Calculated properties

[rev-vdW-DF2] near-surface diffusion of atomic S into the Ti(0001) slab, S at 1.9 at./nm², from its strongest binding site on the surface to its strongest within 2.15 Å below it (remark: not checked against measurements; magnetic, but relaxed without spin; a whole plane shifted sideways, so it may depend on the slab's size; rough, as the saddle is mainly a motion of other atoms): zero-point correction to the barrier = 0 eV, rate prefactor (300 °C) = 2.3e+12 s⁻¹
[rev-vdW-DF2] near-surface diffusion of atomic O into the Cu(111) slab, initial state: most stable surface site, final state: most stable subsurface site down to 2.15 Å, moving atom: the most weakly adsorbed of 3 O per cell (5.9 nm⁻²), others remain adsorbed (remark: not checked against measurements; rough, as the saddle is mainly a motion of other atoms; the saddle leads to a state with another adatom moved): zero-point correction to the barrier = -0.04 eV
[rev-vdW-DF2] outward H diffusion at CoSi₂(110) (Co/Si termination), H_sub → H_ads between lowest-energy sites, starting depth ≤ 2.15 Å, weakest-bound of 8 adatoms per cell (9.9 nm⁻²), the rest coadsorbed (remark: not checked against measurements; rough, as the saddle is mainly a motion of other atoms; the saddle leads to a state with another adatom moved): zero-point correction to the barrier = -0.02 eV, rate prefactor (300 °C) = 9.7e+12 s⁻¹